First-principles data

sixfold-coordinated site on the α-AlF3 (01-12) surface, vacancy left by removing a top Al atom (originally bonded to 6 F) and 3 F, 1.92 nm² cell
functional: HSE06-D3(BJ)//r2SCAN+rVV10
remark: not checked against measurements
change in energy once the other metal atoms can change sites: -0.40 eV